[HSE06 hybrid DFT] HfO2 in Pca21, F on O's site next to F on O's site, charge +1, spin 1/2, on the O site with 3 Hf at a mean 2.10 Å and the O site with 3 Hf at a mean 2.10 Å, about C1 symmetry, nucleus: Hf with 7 O at 2.06 to 2.23 Å, 3.33 Å from the atom with the most spin (remark: hardly checked against measurements for such a metal; this charge is never the stable one; the electron may be partly the host's own; the orbital term is left out, and may be large; the isotropic part lacks core polarization): ¹⁷⁷Hf HFC principal value Aii (lowest in magnitude) = -5.92 MHz, hafnium-177 hyperfine interaction tensor eigenvalue with the middle absolute value = -11.4 MHz, ¹⁷⁷Hf HFC principal value Aii (greatest in magnitude) = -12.2 MHz